Calculations on hexagonal Cu$_3$Ge [P6$_3$/mmc] with MVS yield a density of electronic states g(E) within roughly 0.2 eV on either side of the Fermi level of 0.249 states/eV per atom. With r²SCAN, we obtain for trigonal Al$_4$Cu$_5$Pt [P3m1] (remark: doubtful) a density of electronic states g(E) within roughly 0.2 eV on either side of the Fermi level of 0.367 states/eV per atom. With HSE, we obtain for monoclinic ReRh$_3$As$_4$ [Pm] (+2% (001) biaxial strain, out-of-plane dimension fixed) a density of electronic states g(E) within roughly 0.2 eV on either side of the Fermi level of 0.405 states/eV per atom, a strain energy per atom of 15.97 meV/atom and a mean in-plane stress (negative in compression) of 7.887 GPa. Calculations on orthorhombic LaCa$_3$Se$_4$ [Cmmm] (ε_[010] = -2.25%, uniaxial) with r2SCAN-L yield a density of electronic states g(E) within roughly 0.2 eV on either side of the Fermi level of 0.291 states/eV per atom. Calculations on orthorhombic SnHf$_2$O [Fdd2] (at a pressure of 6 GPa) with HSE yield a density of electronic states g(E) within roughly 0.2 eV on either side of the Fermi level of 0.172 states/eV per atom. Calculations on C15 Co$_2$Zr [Fd-3m] (biaxial ε$_∥$ = +1%, (001) plane) with HSE12 yield a density of electronic states g(E) within roughly 0.2 eV on either side of the Fermi level of 0.591 states/eV per atom, a strain energy per atom of 1.761 meV/atom and a mean in-plane stress (negative in compression) of 2.088 GPa. Calculations on trigonal TiZrSe$_2$Te$_2$ [P3m1] (at a pressure of 3 GPa) with r2SCAN+D3(BJ) yield a density of electronic states g(E) within roughly 0.2 eV on either side of the Fermi level of 0.289 states/eV per atom. With r²SCAN, we obtain for tetragonal Al$_4$Co$_5$ [I4/mmm] (remark: doubtful: the cells may be in different spin or electronic states, so their differences needn't come from the stated change) a density of electronic states g(E) within roughly 0.2 eV on either side of the Fermi level of 0.522 states/eV per atom, a spin polarization near E$_F$ of -24.05 % and a largest local spin magnetic moment μ$_{spin}$ of 1.428 μB. Calculations on D019 SnNi$_3$ (at a pressure of 8 GPa) with GGA-PBEsol yield a density of electronic states g(E) within roughly 0.2 eV on either side of the Fermi level of 0.544 states/eV per atom. Calculations on tetragonal GaCo$_2$Ta [P4/mmm] with WC yield a density of electronic states g(E) within roughly 0.2 eV on either side of the Fermi level of 0.720 states/eV per atom, an average Fermi velocity of 2.844 10⁵ m/s, a spin polarization near E$_F$ of 26.21 % and a largest local spin magnetic moment μ$_{spin}$ of 0.671 μB. With MS-B86bl, we obtain for trigonal W$_5$Mo$_4$ [P-3m1] a density of electronic states g(E) within roughly 0.2 eV on either side of the Fermi level of 0.502 states/eV per atom. With r2SCAN+D3(BJ), we obtain for monoclinic SnZrSSe$_3$ [Cm] (biaxial ε$_∥$ = +1.6%, (100) plane) a density of electronic states g(E) within roughly 0.2 eV on either side of the Fermi level of 0.142 states/eV per atom, a strain energy per atom of 4.680 meV/atom and a mean in-plane stress (negative in compression) of 1.802 GPa. With LAK, we obtain for tetragonal Mn$_2$B [I4/mcm] a density of electronic states g(E) within roughly 0.2 eV on either side of the Fermi level of 0.764 states/eV per atom. With r²SCAN, we obtain for orthorhombic Bi$_2$AgAu$_2$Ni$_3$ [Amm2] a density of electronic states g(E) within roughly 0.2 eV on either side of the Fermi level of 0.539 states/eV per atom. With r²SCAN, we obtain for cubic Ag$_3$Hf [Pm-3m] (in the VAg$_3$ lattice) a density of electronic states g(E) within roughly 0.2 eV on either side of the Fermi level of 1.050 states/eV per atom and an average Fermi velocity of 3.522 10⁵ m/s. With r2SCAN+rVV10, we obtain for rhombohedral Pb$_2$CoMn$_3$V$_2$ [R3m] (remark: doubtful: the average over energy may be far from the value at the Fermi level itself, and can even change the other way) a density of electronic states g(E) within roughly 0.2 eV on either side of the Fermi level of 0.506 states/eV per atom. Calculations on cubic GaCoFeV [F-43m] with r²SCAN (remark: doubtful) yield a density of electronic states g(E) within roughly 0.2 eV on either side of the Fermi level of 0.618 states/eV per atom, an average Fermi velocity of 2.095 10⁵ m/s, a spin polarization near E$_F$ of 57.29 % and a largest local spin magnetic moment μ$_{spin}$ of 1.139 μB. Calculations on hexagonal GaV$_4$GeC$_2$ [P-6m2] with GGA-PBEsol yield a density of electronic states g(E) within roughly 0.2 eV on either side of the Fermi level of 0.542 states/eV per atom. With GAM, we obtain for tetragonal Cu$_3$Pd$_5$ [P4/mmm] (in the Au$_5$Cu$_3$ lattice) (remark: doubtful: it relaxed to a cell whose proportions differ from the given one's by over 8%) a density of electronic states g(E) within roughly 0.2 eV on either side of the Fermi level of 1.394 states/eV per atom. With HISS, we obtain for tetragonal PoCl$_2$ [P4/mmm] (relaxed from Pmmm) a density of electronic states g(E) within roughly 0.2 eV on either side of the Fermi level of 0.416 states/eV per atom, an average Fermi velocity of 8.678 10⁵ m/s, an elastic stiffness constant C$_{11}$ of 103.5 GPa, an elastic stiffness constant C$_{12}$ of 13.63 GPa, an elastic stiffness constant C$_{13}$ of 31.04 GPa and an elastic stiffness constant C$_{33}$ of 129.3 GPa. Calculations on tetragonal AlRu$_2$Nb [P4/mmm] (biaxial ε$_∥$ = -1.5%, (100) plane) with AM05 yield a density of electronic states g(E) within roughly 0.2 eV on either side of the Fermi level of 0.305 states/eV per atom, an average Fermi velocity of 4.514 10⁵ m/s, a strain energy per atom of 9.784 meV/atom and a mean in-plane stress (negative in compression) of -7.055 GPa. With MS-PBEl, we obtain for cubic CuCoIrNb [F-43m] a density of electronic states g(E) within roughly 0.2 eV on either side of the Fermi level of 0.345 states/eV per atom and an average Fermi velocity of 2.894 10⁵ m/s. With GGA-PBEsol, we obtain for CsCl-type NiTi a density of electronic states g(E) within roughly 0.2 eV on either side of the Fermi level of 1.374 states/eV per atom and an average Fermi velocity of 3.456 10⁵ m/s. With GGA-PBEsol, we obtain for SrCaIrGaO6 [Cm] (+1% uniaxial strain along [001]) (remark: doubtful: two programs disagree under PBEsol) a density of electronic states g(E) within roughly 0.2 eV on either side of the Fermi level of 0.520 states/eV per atom and a spin polarization near E$_F$ of -34.16 %.